Computed values

[r2SCAN with HSE06 band edges] wurtzite AlN (P63mc), interstitial Ni (remark: a lower state may be missing; less sure for a partly filled d or f shell; a charge may not be stable; the host's gap may be too narrow): transition level above valence band (0/-2) = 5.53 eV, transition level below conduction band (0/-2) = 0.07 eV
[r2SCAN+rVV10 + SOC] substitutional Si on the W site in freestanding WSi2N4 monolayer (remark: such values missed their lab check): transition level above valence band (-1/-2) = 1.80 eV, transition level below conduction band (-1/-2) = 0.43 eV, transition level relative to the vacuum level (-1/-2) = -3.42 eV
[r2SCAN+rVV10] Pt adatom on a freestanding 2H-WSe2 monolayer (remark: the carrier is lower when delocalised; such values missed their lab check): transition level above valence band (+1/0) = -0.69 eV, transition level below conduction band (+1/0) = 2.39 eV, transition level relative to the vacuum level (+1/0) = -6.04 eV
[r2SCAN with HSE06 band edges] ordered Ge0.25Si0.75 (P-4m2, No. 115), sulfur on the germanium site, an ordered alloy (remark: this method missed its lab check): transition level above valence band (+2/+1) = 0.36 eV, transition level below conduction band (+2/+1) = 0.57 eV
[r2SCAN with HSE06 band edges] rutile MgF2 (P42/mnm), B on Mg's site (remark: the host's gap may be too narrow; this method missed its lab check): transition level above valence band (+1/0) = 7.29 eV, transition level below conduction band (+1/0) = 2.18 eV, transition level above valence band (0/-1) = 8.19 eV, transition level below conduction band (0/-1) = 1.28 eV
[dielectric-dependent range-separated hybrid r2SCAN] Ni atom adsorbed on the surface of a freestanding 1T-SnSe2 monolayer (remark: such values missed their lab check): transition level above valence band (+1/0) = 1.34 eV, transition level below conduction band (+1/0) = 1.02 eV, transition level relative to the vacuum level (+1/0) = -5.70 eV
[HSE06] O interstitial in amorphous In-Ga-Zn-O (In:Ga:Zn = 2:1:2), at a site where it rests at charge 0 as a peroxide ion, with O bonded to Zn at 1.95 Å, In at 2.14 Å, and O bonded to In at 2.17 Å, In at 2.34 Å (remark: a learned potential made the glass; not checked against measurements, and a related check on crystals missed; one site in one model): transition level above valence band (0/-2) = 1.81 eV
[DD-r2SCAN] alpha-aluminum(III) oxide, gold interstitial, net spin 1 μB at charge 0 and 0 μB at charge -1 (remark: one charge is never the lowest (negative U)): transition level above valence band (0/-1) = 6.56 eV, transition level below conduction band (0/-1) = 3.59 eV
[r2SCAN with HSE06 band edges] rutile SnO2 (P42/mnm), interstitial Cl (remark: a lower state may be missing; an unsure finite-size correction; the host's gap may be too narrow): transition level above valence band (+3/+1) = 0.82 eV, transition level below conduction band (+3/+1) = 2.04 eV
[HSE06] adsorbed tungsten atom on freestanding single-layer WS2 (2H phase) under a biaxial tensile strain of 2% (remark: the same atoms are lower as another defect; such values missed their lab check): transition level above valence band (+1/0) = 0.42 eV, transition level below conduction band (+1/0) = 1.46 eV, transition level relative to the vacuum level (+1/0) = -5.61 eV
[HSE06] 4H-SiC (P63mc), F on C's site next to a vacancy of C, in its lowest form at each charge (remark: not checked against measurements): transition level above valence band (0/-1) = 2.22 eV, pressure coefficient of the transition level's height above the valence band (0/-1) = -2 meV/GPa, pressure coefficient of the transition level's depth below the conduction band (0/-1) = 4 meV/GPa
[HSE06] Nb on Mo's site in free-standing monolayer MoSSe (Janus 2H) (remark: such values missed their lab check): transition level above valence band (+1/0) = -0.16 eV, transition level below conduction band (+1/0) = 2.27 eV, transition level relative to the vacuum level (+1/0) = -6.23 eV, transition level above valence band (0/-1) = 0.64 eV, transition level below conduction band (0/-1) = 1.46 eV, transition level relative to the vacuum level (0/-1) = -5.42 eV
[HSE06] CuAu-I ordered In0.5Ga0.5As (P-4m2, No. 115), platinum on the gallium site, net spin 0 μB at charge +1 and 1 μB at charge 0 (remark: the spin is unsure): transition level above valence band (+1/0) = 0.16 eV, transition level below conduction band (+1/0) = 0.47 eV
[r2SCAN with HSE06 band edges + a polaron self-interaction correction] Y3Al5O12 garnet, boron on the yttrium site (remark: the host's gap may be too narrow): transition level above valence band (+1/0) = 1.63 eV, transition level below conduction band (+1/0) = 4.62 eV
[HSE06] monoclinic zirconium(IV) oxide, tungsten on the zirconium site, in its lowest form at each charge (remark: not checked against measurements): transition level above valence band (+1/0) = 3.54 eV, pressure coefficient of the transition level's height above the valence band (+1/0) = 8 meV/GPa, pressure coefficient of the transition level's depth below the conduction band (+1/0) = -12 meV/GPa
[PBEsol on r2SCAN geometries] Zn interstitial in a-Al2SiO5, mean over cells' lowest sites (remark: not checked against measurements; a learned potential made the glass): transition level above valence band (+2/0) = 2.37 eV